First-principles data

- theta-aluminum(III) oxide, interstitial cobalt atom (Coᵢ), in the lowest-energy configuration along its migration path: r2SCAN (remark: a rival form or path lies close; the supercell may bias an open shell's anisotropy; not checked against measurements) lowest eigenvalue of the elastic dipole tensor in charge state 0 (positive for lattice expansion) 6.5 eV, second-largest principal component of the elastic dipole tensor for charge state 0 (positive if the defect expands the lattice) 18.3 eV, largest principal value of the elastic dipole tensor in charge state 0 (positive for lattice expansion) 21.2 eV
- zirconium(IV) silicate (I4₁/amd, tetragonal), lanthanum-for-zirconium substitution paired with an yttrium-for-zirconium substitution (LaZr–YZr), lowest-energy configuration for each charge state: DD-r2SCAN (remark: the supercell may bias an open shell's anisotropy; not checked against measurements) algebraically smallest eigenvalue of Pij, the elastic dipole tensor, in the +1 charge state with EF at the valence-band edge (positive if the crystal expands) 37.5 eV, middle principal elastic dipole moment at charge +1, Fermi level at VBM (sign convention: positive expands the crystal) 39.9 eV, P_max(q = +1, EF = E_VBM), largest eigenvalue of the elastic dipole tensor (positive = expansion) 47.9 eV
- diamond cubic elemental silicon, bismuth on a lattice site paired with carbon on a lattice site (BiSi–CSi), lowest-energy configuration for each charge state: r2SCAN algebraically smallest eigenvalue of Pij, the elastic dipole tensor, in the -1 charge state with EF at the valence-band edge (positive if the crystal expands) -9.7 eV, middle principal elastic dipole moment at charge -1, Fermi level at VBM (sign convention: positive expands the crystal) -9.7 eV, P_max(q = -1, EF = E_VBM), largest eigenvalue of the elastic dipole tensor (positive = expansion) 7.7 eV
- α-calcium difluoride, sodium-for-calcium substitution paired with an yttrium-for-calcium substitution (NaCa–YCa), lowest-energy configuration for each charge state: DD-r2SCAN (remark: the supercell may bias an open shell's anisotropy; not checked against measurements) algebraically smallest eigenvalue of Pij, the elastic dipole tensor, in the +1 charge state with EF at the valence-band edge (positive if the crystal expands) -2.3 eV, middle principal elastic dipole moment at charge +1, Fermi level at VBM (sign convention: positive expands the crystal) 1.9 eV, P_max(q = +1, EF = E_VBM), largest eigenvalue of the elastic dipole tensor (positive = expansion) 2.9 eV
- disilicon dinitride oxide (Cmc2₁, orthorhombic), boron-for-silicon substitution paired with antisite oxygen on the nitrogen sublattice (BSi–ON), lowest-energy configuration for each charge state: HSEsol (remark: the pair may not be bound; not checked against measurements) algebraically smallest eigenvalue of Pij, the elastic dipole tensor, in the -2 charge state with EF at the valence-band edge (positive if the crystal expands) -13.4 eV, middle principal elastic dipole moment at charge -2, Fermi level at VBM (sign convention: positive expands the crystal) 4.4 eV, P_max(q = -2, EF = E_VBM), largest eigenvalue of the elastic dipole tensor (positive = expansion) 13.3 eV
- rhombohedral lanthanum aluminium oxide (R-3c, rhombohedral), hafnium-for-aluminum substitution paired with a lanthanum vacancy (HfAl–VLa), lowest-energy configuration for each charge state: HSE06 (remark: rough, as the host's stress is far from linear; not checked against measurements) algebraically smallest eigenvalue of Pij, the elastic dipole tensor, in the -2 charge state with EF at the valence-band edge (positive if the crystal expands) 12.3 eV, middle principal elastic dipole moment at charge -2, Fermi level at VBM (sign convention: positive expands the crystal) 18.9 eV, P_max(q = -2, EF = E_VBM), largest eigenvalue of the elastic dipole tensor (positive = expansion) 21.0 eV
- monoclinic ZrO2 (P21/c), Ta on Zr's site next to interstitial H, in its lowest form at each charge: HSE06 (remark: not checked against measurements) lowest eigenvalue of the elastic dipole tensor in charge state 0 (positive for lattice expansion) -6.8 eV, second-largest principal component of the elastic dipole tensor for charge state 0 (positive if the defect expands the lattice) -2.4 eV, largest principal value of the elastic dipole tensor in charge state 0 (positive for lattice expansion) -0.8 eV
- cubic Y2O3 (Ia-3), interstitial He, in the lowest form on its migration path: PBEsol (remark: not checked against measurements) lowest eigenvalue of the elastic dipole tensor in charge state 0 (positive for lattice expansion) 1.6 eV, second-largest principal component of the elastic dipole tensor for charge state 0 (positive if the defect expands the lattice) 1.9 eV, largest principal value of the elastic dipole tensor in charge state 0 (positive for lattice expansion) 1.9 eV
- cubic diamond (carbon), tin on a lattice site paired with an interstitial hydrogen atom (Sn_{C}–Hᵢ), lowest-energy configuration for each charge state: r2SCAN algebraically smallest eigenvalue of Pij, the elastic dipole tensor, in the +1 charge state with EF at the valence-band edge (positive if the crystal expands) 43.3 eV, middle principal elastic dipole moment at charge +1, Fermi level at VBM (sign convention: positive expands the crystal) 60.1 eV, P_max(q = +1, EF = E_VBM), largest eigenvalue of the elastic dipole tensor (positive = expansion) 60.1 eV
- zinc blende aluminium arsenide (F-43m, cubic), chromium-for-aluminum substitution (CrAl), lowest-energy configuration for each charge state: r2SCAN (remark: not checked against measurements) lowest eigenvalue of the elastic dipole tensor in charge state 0 (positive for lattice expansion) -1.9 eV, second-largest principal component of the elastic dipole tensor for charge state 0 (positive if the defect expands the lattice) -1.4 eV, largest principal value of the elastic dipole tensor in charge state 0 (positive for lattice expansion) 4.3 eV
- wurtzite gallium mononitride (P6₃mc, hexagonal), calcium-for-gallium substitution paired with a calcium-for-gallium substitution (CaGa–CaGa), lowest-energy configuration for each charge state: HSE06 (remark: not checked against measurements) algebraically smallest eigenvalue of Pij, the elastic dipole tensor, in the -1 charge state with EF at the valence-band edge (positive if the crystal expands) 21.9 eV, middle principal elastic dipole moment at charge -1, Fermi level at VBM (sign convention: positive expands the crystal) 30.5 eV, P_max(q = -1, EF = E_VBM), largest eigenvalue of the elastic dipole tensor (positive = expansion) 30.7 eV
- zinc blende carborundum, interstitial platinum atom (Ptᵢ), in the lowest-energy configuration along its migration path: PBEsol (remark: a rival form or path lies close; not checked against measurements) algebraically smallest eigenvalue of Pij, the elastic dipole tensor, in the +2 charge state with EF at the valence-band edge (positive if the crystal expands) 25.5 eV, middle principal elastic dipole moment at charge +2, Fermi level at VBM (sign convention: positive expands the crystal) 26.7 eV, P_max(q = +2, EF = E_VBM), largest eigenvalue of the elastic dipole tensor (positive = expansion) 43.6 eV